{"compound": "beta-Si3N4", "space_group": "P63/m", "system": "C–Ge defect pair (C_Si–Ge_Si), charge +1, spin 1/2, about C1 symmetry, nucleus: N with 2 Si at 1.72 to 1.73 Å, with the most spin", "method": "r2SCAN on HSE06 geometries", "remark": "in a test radical the isotropic part was over 25% off the all-electron value", "isotropic part of the nitrogen-14 hyperfine tensor [MHz]": 47.1, "¹⁴N dipolar HFCC A_dip (A∥ = A_iso + 2A_dip) [MHz]": 36.6}
{"compound": "tetragonal HfSiO4", "space_group": "I41/amd", "system": "N–N defect pair (N_O–N_O), charge +1, spin 1/2, about C1 symmetry, nucleus: N with 1 N at 1.37 Å, 1 Si at 1.78 Å and 1 Hf at 2.14 Å, part of the defect and with the most spin", "method": "r2SCAN on HSE06 geometries", "remark": "a lower, rearranged state exists; in a test radical the isotropic part was over 25% off the all-electron value", "isotropic part of the nitrogen-14 hyperfine tensor [MHz]": 44.9, "¹⁴N dipolar HFCC A_dip (A∥ = A_iso + 2A_dip) [MHz]": 31.5}
{"compound": "2H-AlN", "system": "Y–N defect pair (Y_Al–N_i), charge 0, spin 1/2, about Cs symmetry, nucleus: N with 1 N at 1.34 Å, 2 Al at 1.79 to 1.91 Å and 1 Y at 2.29 Å, part of the defect and with the most spin, mean of 2 alike", "method": "HSE06", "isotropic part of the nitrogen-14 hyperfine tensor [MHz]": 11.7, "¹⁴N dipolar HFCC A_dip (A∥ = A_iso + 2A_dip) [MHz]": 21.2, "¹⁴N nuclear quadrupole coupling constant [MHz]": -4.30, "η": 0.39, "Voronoi atomic spin population ρ [electrons]": 0.397, "Ns↑ − Ns↓ in the atom's PAW sphere [electrons]": 0.009}
{"compound": "ordered Hf0.5Zr0.5O2", "space_group": "Pc", "system": "Ga–N defect pair (Ga_Hf–N_O), polar orthorhombic phase, Hf and Zr in alternate (001) planes, charge +3, spin 1/2, on the O site with 1 Hf and 2 Zr at a mean 2.11 Å, about C1 symmetry, nucleus: N with 2 O at 1.30 to 1.35 Å and 1 Ga at 1.93 Å, part of the defect and with the most spin", "method": "HSE06", "isotropic part of the nitrogen-14 hyperfine tensor [MHz]": 44.1, "¹⁴N dipolar HFCC A_dip (A∥ = A_iso + 2A_dip) [MHz]": 32.8, "¹⁴N nuclear quadrupole coupling constant [MHz]": 4.60, "η": 0.33, "Voronoi atomic spin population ρ [electrons]": 0.537, "Ns↑ − Ns↓ in the atom's PAW sphere [electrons]": 0.021}